InGaZnO4 in a low-density amorphous state at 5.24 g/cm³, Zn atom (bonded to 4 O; 3.49 Å from the defect) at an O vacancy holding one H (charge +1; as H on metal; the missing O was bonded to 1 In, 1 Ga and 1 Zn; nearest metals In at 2.1 Å, Zn at 2.4 Å, Ga at 3.3 Å, In at 3.5 Å and Zn at 3.7 Å) by r2SCAN meta-GGA (remark: not checked against measurements; a learned potential made the glass; includes a lasting rearrangement of the glass; without the cell's charged background, about 0.2 eV higher per unit of positive charge; with the core hole its sign may differ) -> Zn 1s binding energy shift in the initial-state approximation, relative to the Zn mean in the pristine film -0.05 eV, initial-state zinc 1s core-electron binding energy minus that of the same atom without the defect -0.06 eV